barium calcium rhenium sulfide (Ba2CaReS6) (No. 87), -2% uniaxial deformation along [001] | PBEsol | volume: 23.8 Å³ per atom